First-principles data

Formula & System & Theory & Remark & EA (bulk band edge, positive polar face) [eV] & E$_{ea}$ relative to the bulk conduction-band edge (negatively polarised face) [eV] \\
\hline
a free-standing (111) film of 10 cation layers cut from polar orthorhombic (Pca21) Hf0.5Zr0.5O2 & polar axis c, Hf and Zr in alternate planes, with 1 × (F⁻ added on the positive face and O replaced by F on the negative face) per 45 Å² cell & one-shot HSE06 on r2SCAN+rVV10 orbitals and geometries & not checked against measurements; the k-mesh can miss a band edge & 2.78 & 1.95 \\